First-principles data

monoclinic Hg$_3$ZnCd$_6$Se$_2$Te$_8$ [C2] was studied in DFT-r2SCAN, where its directional harmonic mean hole mass ⟨1/m$_h$*⟩⁻¹ equals 0.129 m_e and its alloy formation enthalpy from the I-4m2 parent compounds Cd$_3$Hg$_2$SeTe$_4$ and Cd$_3$Zn$_2$SeTe$_4$ equals -0.018 meV atom⁻¹.